Q: What does PBEsol give for Ag4Al5 (space group P-1)?
A: The K_0 is 101 GPa.

Task: estimate the r2SCAN result for a neutral vacancy on the lead sublattice (V(Pb)) (site 2 of 2) in rhombohedral FeLiO6Pb2 (space group R3, No. 146) (40-atom supercell).
Answer: mean outward relaxation of the nearest neighbours around the defect 0.120 Å and maximum displacement of a host atom from its unrelaxed position 0.223 Å